Simulation summary

compound  case  functional  remark  IR intensity per cell from the dynamic dipole normal to the surface [km/mol]
clean Si(001)-2×1  band of the Sn-H stretch of SnH3 bonded to Si (the lower in wavenumber of 2 such; one mode per cell) at the reacting site after the step SnH4(g) → SnH3* + H* (at the two atoms of one dimer (bare Si and bare Si)), 2.4 nm² cell  rev-vdW-DF2  not checked against measurements; the product may have lower forms  0.0
SiO2 (amorphous, surface OH: 4.1 nm⁻²)  band of the symmetric C-H stretch of CH3 bonded to Si (one mode per cell) at the reacting site after the step O-H* + SiMe2(NMe2)2 → O-SiMe(NMe2)2* + CH4, computational cell 1.5 nm² in area  rev-vdW-DF2  not checked against measurements; one small patch, and a learned potential made the glass; the product may have lower forms  0.7